Ag4 Ge1 Mg3 (I4/mmm, tetragonal) by r²SCAN -> L* 85, CIE a* 0.00, CIELAB b* -2, C* (CIELAB color) 2
Nb1 Pd8 (I4/mmm, tetragonal) by r²SCAN -> L* 84, CIE a* 0.00, CIELAB b* -2, C* (CIELAB color) 2
Mo3 Sc2 Si4 (P2$_1$/c, monoclinic) by r²SCAN -> L* 76, CIE a* 0.00, CIELAB b* 1, C* (CIELAB color) 1
Sr3Rh4Ga4 (I-43m) by r²SCAN -> L* 76, CIE a* 9, CIELAB b* 8, C* (CIELAB color) 12
Bi1 La6 Mg5 (Cmmm, orthorhombic) by r²SCAN -> L* 81, CIE a* 1, CIELAB b* 7, C* (CIELAB color) 7
Al1 Co3 Y2 (P6$_3$/mmc, hexagonal) by r²SCAN -> L* 80, CIE a* 2, CIELAB b* 0.00, C* (CIELAB color) 2
La3 Sc1 Zn4 (P4/mmm, tetragonal) by r²SCAN -> L* 81, CIE a* 2, CIELAB b* -3, C* (CIELAB color) 3
Cu1 Ga2 La1 Pt2 (Cmmm, orthorhombic) by r²SCAN -> L* 78, CIE a* 0.00, CIELAB b* 9, C* (CIELAB color) 9
Al1 Mg3 Rh2 Y3 (P$\bar{6}$2m, hexagonal) by r²SCAN -> L* 82, CIE a* 0.00, CIELAB b* -1, C* (CIELAB color) 1
L12 Ni$_3$Cu by r²SCAN -> L* 84, CIE a* 2, CIELAB b* 4, C* (CIELAB color) 4
Nd2Ir7 (R-3m) by r²SCAN -> L* 84, CIE a* -1, CIELAB b* 4, C* (CIELAB color) 4
Pd6 Rh1 Ta1 (I4/mmm, tetragonal) by r²SCAN -> L* 85, CIE a* 0.00, CIELAB b* 2, C* (CIELAB color) 2